{"compound": "12R-Ba4CeMn3O12", "method": "a test of r2SCAN+U's magnetic order (no splitting calculated)", "average altermagnetic splitting ⟨ΔE⟩ from HSE06 [eV]": 0.000}
{"compound": "gadolinium borate", "space_group": "P21", "method": "r2SCAN+rVV10", "computed smallest direct band-gap energy Eg,dir [eV]": 4.76}
{"compound": "AlCrO3", "space_group": "R32", "method": "r2SCAN+U", "largest site-resolved magnetic moment [μ_B]": 2.40, "magnetic polarization J [T]": 0.00, "FM stabilisation energy against the most favourable competing order [meV per magnetic atom]": -35}
{"compound": "Hf2O7W", "space_group": "C2221", "method": "GGA-PBE", "average volume per atom [Å^3/atom]": 14.4}
{"compound": "Zr6FeSb", "space_group": "Fm-3m", "method": "GGA-PBE", "largest site-resolved magnetic moment [μ_B]": 2.70, "magnetic polarization J [T]": 0.00, "unsigned degree of spin polarisation at EF [%]": 0.0, "FM stabilisation energy against the most favourable competing order [meV per magnetic atom]": -41}
{"compound": "BClH5N", "space_group": "Cmc21", "method": "r2SCAN+rVV10", "ΔHf [eV/atom]": -0.54}
{"compound": "monoclinic GeP", "space_group": "C2/m", "method": "r2SCAN+rVV10", "ΔHf [eV/atom]": -0.02, "expt.": "formation enthalpy -21 kJ/mol (298.15 K)"}
{"compound": "Ag3F14Hf2", "space_group": "C2/m", "method": "r²SCAN", "ΔHf [eV/atom]": -2.74}
{"compound": "Heusler Fe2SiTi", "method": "r²SCAN", "crystallographic density Dx [g/cm³]": 6.93, "energy above the lowest-energy combination of other phases [meV per atom]": -39, "cohesion energy [eV/atom]": 5.20}
{"compound": "Ba2F12K2V3", "space_group": "P3", "method": "r2SCAN+rVV10", "crystallographic density Dx [g/cm³]": 4.47, "cohesion energy [eV/atom]": 5.10}
{"compound": "AgAuCl4Tl2", "space_group": "P42/mcm", "method": "r2SCAN+rVV10", "crystallographic density Dx [g/cm³]": 6.92, "cohesion energy [eV/atom]": 2.97}
{"compound": "AgAsK2", "space_group": "Cmcm", "method": "DD-RSH-CAM with spin-orbit coupling", "computed band gap [eV]": 2.25}